First-principles data

rVV10 gives ScSb3Se4TeS (space group Pm, monoclinic) a harmonic mean of the directional hole effective masses of 0.207 m0, an arithmetic mean of the Voigt and Reuss shear moduli of 19.96 GPa, an isotropic Young's modulus in the Voigt–Reuss–Hill (VRH) scheme of 50.27 GPa, a largest normal-mode wavenumber at the simulation cell's Brillouin-zone center of 226.5 cm-1, an alloy formation enthalpy from the Pm parent compounds ScSb3Se4Te2 and ScSb3Se4S2 of 20.38 meV atom⁻¹ and a Poisson's ratio from the Hill-averaged bulk and shear moduli of 0.260.
TASK gives AgAlSiSe4 (space group I-4, tetragonal) a harmonic mean of the directional hole effective masses of 0.983 m0.
EV93 gives YPdAs (space group F-43m, cubic) a harmonic mean of the directional hole effective masses of 0.123 m0.
DFT (PBEsol) gives CaTl2Cl4 (space group C2/m, monoclinic) a harmonic mean of the directional hole effective masses of 1.062 m0, an arithmetic mean of the Voigt and Reuss shear moduli of 8.26 GPa, an isotropic Young's modulus in the Voigt–Reuss–Hill (VRH) scheme of 20.47 GPa, a Poisson's ratio from the Hill-averaged bulk and shear moduli of 0.239 and a polycrystalline P-wave velocity of 2.239 km/s.
DFT (PBEsol) gives CsNa2SbSe2S2 (space group Fmm2, orthorhombic) a harmonic mean of the directional hole effective masses of 1.903 m0, an arithmetic mean of the Voigt and Reuss shear moduli of 6.12 GPa, an isotropic Young's modulus in the Voigt–Reuss–Hill (VRH) scheme of 16.19 GPa, a largest normal-mode wavenumber at the simulation cell's Brillouin-zone center of 364.8 cm-1, an alloy formation enthalpy from the I-42m parent compounds CsNa2SbSe4 and CsNa2SbS4 of -1.355 meV atom⁻¹ and a Poisson's ratio from the Hill-averaged bulk and shear moduli of 0.322.
MN15-L predicts that GaAlBP3 (space group Imm2, orthorhombic) has a harmonic mean of the directional hole effective masses of 0.321 m0.
DFT (PBEsol) predicts that MgCd2ZnS3O (space group Pm, monoclinic) has a harmonic mean of the directional hole effective masses of 0.387 m0, an arithmetic mean of the Voigt and Reuss shear moduli of 20.83 GPa, an isotropic Young's modulus in the Voigt–Reuss–Hill (VRH) scheme of 56.91 GPa, a largest normal-mode wavenumber at the simulation cell's Brillouin-zone center of 520.8 cm-1, an alloy formation enthalpy from the Pm parent compounds MgCd2ZnO4 and MgCd2ZnS4 of 39.91 meV atom⁻¹ and a Poisson's ratio from the Hill-averaged bulk and shear moduli of 0.366.
rMGGAC gives Ba3BeN2O (space group P4/mmm) (remark: doubtful) a harmonic mean of the directional hole effective masses of 0.945 m0.
AM05 predicts that Cd2BeSSe2 (space group P3m1, trigonal) has a harmonic mean of the directional hole effective masses of 0.297 m0.
r2SCAN meta-GGA gives Fr6O2IBr (space group P-6m2, hexagonal) (remark: doubtful) a harmonic mean of the directional hole effective masses of 4.191 m0.
MGGAC gives HfPtSi (space group F-43m, cubic) a harmonic mean of the directional hole effective masses of 0.413 m0.
TASK gives CsGaPH (space group P3m1, trigonal) a harmonic mean of the directional hole effective masses of 0.923 m0.
rVV10 gives ThOHI (space group R-3m, rhombohedral) a harmonic mean of the directional hole effective masses of 1.136 m0, an arithmetic mean of the Voigt and Reuss shear moduli of 27.24 GPa, an isotropic Young's modulus in the Voigt–Reuss–Hill (VRH) scheme of 68.48 GPa, an elastic constant C11 of 148.7 GPa and an elastic constant C12 of 35.75 GPa.
MS-B86bl predicts that Sc4MoWN8 (space group F222) has a harmonic mean of the directional hole effective masses of 0.976 m0 and an alloy formation enthalpy from the Fddd parent compounds Sc2WN4 and Sc2MoN4 of 0.092 meV atom⁻¹.
r2SCAN meta-GGA gives Al3PAsSb (space group C222, orthorhombic) a harmonic mean of the directional hole effective masses of 0.272 m0.
mBEEF gives Na3BiS4 (space group I-42m) (remark: doubtful) a harmonic mean of the directional hole effective masses of 2.287 m0.
HSE06 hybrid DFT predicts that Ba2LuAsO6 (space group Fm-3m, cubic) (remark: doubtful) has a harmonic mean of the directional hole effective masses of 1.468 m0.
DFT-LDA predicts that BaSr2CaSe4 (space group P2/m, monoclinic) has a harmonic mean of the directional hole effective masses of 0.408 m0.
r2SCAN meta-GGA predicts that Na2AgI3 (space group Immm) has a harmonic mean of the directional hole effective masses of 1.272 m0.
DFT (PBEsol) gives CdZnSn2O6 (space group R3, rhombohedral) a harmonic mean of the directional hole effective masses of 2.543 m0, an arithmetic mean of the Voigt and Reuss shear moduli of 44.04 GPa, an isotropic Young's modulus in the Voigt–Reuss–Hill (VRH) scheme of 120.2 GPa, an elastic constant C11 of 276.5 GPa and an elastic constant C12 of 143.2 GPa.
WC predicts that Ag2CdGeCl6 (space group R3, rhombohedral) (remark: doubtful) has a harmonic mean of the directional hole effective masses of 1.727 m0.
r2SCAN+D3(BJ) predicts that In3AlS6 (space group Cm, monoclinic) has a harmonic mean of the directional hole effective masses of 0.881 m0.
HISS+SOC gives Cs2Li4Br5Cl (space group I-42m, tetragonal) a harmonic mean of the directional hole effective masses of 1.304 m0, an arithmetic mean of the Voigt and Reuss shear moduli of 9.29 GPa, an isotropic Young's modulus in the Voigt–Reuss–Hill (VRH) scheme of 24.02 GPa, a largest normal-mode wavenumber at the simulation cell's Brillouin-zone center of 377.4 cm-1, an alloy formation enthalpy from the P-4m2 parent compounds CsLi2Br3 and CsLi2Cl3 of -4.219 meV atom⁻¹ and a Poisson's ratio from the Hill-averaged bulk and shear moduli of 0.293.
DFT (PBEsol) gives Mg4SO3 (space group Amm2) (remark: doubtful) a harmonic mean of the directional hole effective masses of 0.732 m0.
DFT (PBEsol) gives NaSr2AgCl6 (space group R3, rhombohedral) (remark: doubtful) a harmonic mean of the directional hole effective masses of 4.831 m0.
r2SCAN meta-GGA gives LiClF2 (space group C2/m, monoclinic) a harmonic mean of the directional hole effective masses of 1.363 m0.
r2SCAN+D4 gives Mg2Zn3Se4Te (space group Imm2, orthorhombic) (remark: doubtful) a harmonic mean of the directional hole effective masses of 0.672 m0.
DFT (PBEsol) gives Cd2GeSiN4 (space group I-4) a harmonic mean of the directional hole effective masses of 1.052 m0, an arithmetic mean of the Voigt and Reuss shear moduli of 80.30 GPa, an isotropic Young's modulus in the Voigt–Reuss–Hill (VRH) scheme of 208.7 GPa, an elastic constant C11 of 264.2 GPa and an elastic constant C12 of 127.5 GPa.
PBEsol+D3 gives CsRb2Au3Sb2 (space group R-3m, rhombohedral) a harmonic mean of the directional hole effective masses of 0.438 m0.
r2SCAN+rVV10 predicts that Cd2SrS3 (space group Immm) has a harmonic mean of the directional hole effective masses of 0.480 m0.
GAM gives BaSr2Y4O9 (space group R3) (remark: doubtful) a harmonic mean of the directional hole effective masses of 1.699 m0.
vdW-DF-cx predicts that LiBa2AgAs2 (space group P-6m2, hexagonal) has a harmonic mean of the directional hole effective masses of 0.100 m0.